| compound | space group | theory | result |
|---|---|---|---|
| Cu₂S₃O₁₂ | #15 | HSE06 hybrid DFT | calculated lowest direct bandgap 1.55 eV; calculated E_g^SOC 1.49 eV |
| InMnYTe₃ | #63 | HSE06 hybrid DFT | calculated lowest direct bandgap 1.56 eV; calculated E_g^SOC 1.41 eV |
| PuC₁₀O₂N₂H₁₀Cl₄ | #2 | HSE06 hybrid DFT | calculated lowest direct bandgap 3.06 eV |
| Bi₂ZnCaCs₂ | #72 | r²SCAN+rVV10 | calculated lowest direct bandgap 1.12 eV; calculated E_g^SOC 0.57 eV |